First-principles data

Bi2AsPSe8 [P1] by HSE06+D3(BJ) -> theoretical minimum direct energy gap 1.498 eV
ScSbO4 [C2/m] by HSE -> theoretical minimum direct energy gap 5.138 eV
BaS2O6 [R3], on the lattice of CaS2O6 by r²SCAN -> theoretical minimum direct energy gap 6.371 eV
Na2TlPSe4 [I-42m], external pressure of 2 GPa by AK13 -> theoretical minimum direct energy gap 2.760 eV
rocksalt magnesium selenide [Fm-3m], external pressure of 4.5 GPa by WC -> theoretical minimum direct energy gap 2.924 eV [measured: MgSe (zinc blende, F-43m) at ambient pressure: band gap 4.05 eV (300 K)]
BaGaAlSe4 [P4/nbm] by r2SCANh -> theoretical minimum direct energy gap 3.226 eV
CsRbTe [P4/nmm], biaxially strained by +1.5% in the (001) plane by PBEsol+D3(BJ)-ATM -> theoretical minimum direct energy gap 1.985 eV
CaLa2TiO6 [R-3] by GW (G0W0@PBE) -> theoretical minimum direct energy gap 5.500 eV
CuGa3As2Se2 [P-4m2], using the CuAl3As2Se2 cell parameters by HLE17 -> theoretical minimum direct energy gap 0.370 eV
InAlP2 [P3m1], +3% biaxial strain in the (0001) plane, other dimensions held by HSE -> theoretical minimum direct energy gap 2.109 eV [measured: Al0.5In0.5P (alloy, F-43m): smallest direct gap 2.61 eV (film, 6e+17 carriers per cm³, p-type cladding layer in laser structure, photoreflectance)]
B3N2P [Imm2] by r2SCANh -> theoretical minimum direct energy gap 1.439 eV
Li4Sr3SnGeN6 [Cm] by optB88-vdW -> theoretical minimum direct energy gap 1.851 eV